transition-state theory on optB88-vdW//r2SCAN+rVV10 predicts that MoO2Cl2 adsorbed on a full inhibitor layer of (diethylamino)trimethylsilane (bound by SiMe3(NEt2) + H* → SiC3H9* + C4H11N; 2.8 per nm²) on amorphous SiO2 film surface with an areal OH density of 4.1/nm² (1.45 nm² of surface per supercell) (remark: not checked against measurements; one patch of a glass that a learned potential made; the slab has a lower form; with estimated vibrations) has a log10 of the rate constant for non-dissociative desorption in s⁻¹ at 250 °C of 12.0 and a log10 of the rate constant for non-dissociative desorption in s⁻¹ at 400 °C of 13.0.